A hydroxyl's O at interstitial H (charge -1; with two electrons trapped on metals) in a-InGaZnO (In:Ga:Zn = 1:1:4) was studied in HSE06 ΔSCF on r2SCAN geometries (remark: a learned potential made the glass; most sites may ionize in a larger cell; some sites aren't minima in HSE06; some sites include a lasting rearrangement of the glass; most sites are probably less stable than at charge +1), where its O 1s binding energy shift scatter (1σ, 26 sites) equals 0.56 eV. Within r2SCAN on r2SCAN+rVV10 geometries, a Si atom (bonded to 2 H and 2 N) of intact adsorbed SiH2(NHtBu)2 on dehydrated a-SiO2 (strained, exposed Si sites, 1.4 free OH nm⁻²) (surface coverage 0.69 nm⁻²) (remark: one small patch, and a learned potential made the glass; the surface is metastable, as it has a lower form) is found to have an atoms-in-molecules (AIM) charge on Si in the ground state of 2.82 e, a q_Bader(Si) with the core hole (hole charge included) of 2.33 e and an increase in the adsorbate's Bader electron population with the core hole (an overestimate of the charge transfer) of 0.11. An ordered alloy with tin at a site fraction x = 1/16 on the germanium sublattice of Ge (Fd-3m) (F-43m Ge15Sn cell, zero net charge, (111)[11-2] shear deformation with all other strains free to relax) was studied in RPBE (remark: not checked against measurements; earlier instabilities weren't tested), where its ideal shear strength τ_max (first peak of true stress vs. strain) equals 4.45 GPa, its engineering shear strain at peak shear stress equals 22.8 % and its change in ideal shear strength relative to the pure host equals -10.0 %. defective SrZrO3 in the perovskite structure with 1 O vacancy and 1 Zr-site Ca per 8 f.u. (lowest-energy configuration found, zero stress, space group P1, pseudocubic axes a ≤ b ≤ c, single-domain response at 0 K and constant strain) was studied in r2SCAN+rVV10 with PBEsol's Born charges and ε∞ (remark: not checked against measurements; the cell is polar, so this may be a frozen ferroelectric's response), where its relative permittivity εr in the a direction from the D–E chord between ±1 MV/cm equals 37.3, its field-induced polarization along a at 1 MV/cm (stiffer sense) equals 3.16 μC cm⁻², its a-axis stored energy density U at 1 MV/cm for the stiffer polarity equals 1.56 J/cm³, its polarization change ΔP along a under 1 MV/cm applied in the dielectrically softer sense equals 3.28 μC cm⁻² and its energy-storage density W at E = 1 MV/cm (E ∥ a, softer sense) equals 1.63 J/cm³. Within harmonic transition-state theory on r2SCAN+rVV10//rev-vdW-DF2, the loss of one F atom from adsorbed CF2 to the Pt(111) surface, leaving CF* and F* (remark: the same calculation in rev-vdW-DF2 missed its lab check on barriers) is found to have a log10(k1/s⁻¹), forward step, T = 200 °C of 5.5, a log10(k1/s⁻¹), forward step, T = 300 °C of 6.8, a log10(k1/s⁻¹), forward step, T = 400 °C of 7.8 and a log10 of the reverse rate constant in s⁻¹ at 300 °C, per site at unit coverages of 5.5. the reaction Ir(MeCp)(chd)* → Ir(MeCp)* + chd* on Ir(211) precovered with 5.5 H per nm² (1.82 nm² cell, chd: 1,3-cyclohexadiene) was studied in harmonic transition-state theory on rev-vdW-DF2 (remark: this method missed its lab check on clean surfaces' barriers; may be too fast, as any rise to the separated fragments isn't counted), where its log10 of the unblocked reaction probability per gas-surface encounter at 300 °C (no blocking by the layer) equals 0.0. Within HSE06, a Si dangling bond (backed by three O) with added NH2 near the interface of SiO2 on Si0.75Ge0.25(110) strained to Si (distance from interface 2 into the amorphous SiO2: 4.3 Å) (remark: one site in one model; shallow levels aren't counted; a lower structure may be missing) is found to have a defect charge q stable over the whole Si0.75Ge0.25 bandgap of 0.00 e. an intermediate of the gas-phase ligand exchange Ni(acac)2 + Al(CH3)2Cl → Ni(acac)Cl + Al(acac)(CH3)2 (triplet, with both the old and the new bonds; acac: acetylacetonate) was studied in ωB97X-D3(BJ), where its Hirshfeld charge of the first reactant fragment equals 0.16 e and its sum of atomic spin populations over the first reactant equals 1.95.